First-principles data

compound & case & method & remark & potential energy gain after 0.8 fs [eV] & potential energy gain after 5 fs [eV] & potential energy gain after 9.2 fs [eV] & potential energy gain after 13.4 fs [eV] & potential energy gain after 17.6 fs [eV] & potential energy gain after 21.8 fs [eV] \\
\hline
hydrogen-terminated silicon (100) in the 2×1 reconstruction (one H at each end of every dimer) & one impact of a neutral 50 eV Ar atom, 75° off-normal incidence, trajectory 1.98 Å from H sitting 1.4 Å above the top and 1.01 Å from H sitting 1.4 Å above the top, 0 K substrate, depths referenced to the uppermost host atom, positive downward, negative above it & r²SCAN molecular dynamics & one trajectory, not a mean & -0.01 & 0.05 & 0.21 & 0.38 & 0.35 & 0.22 \\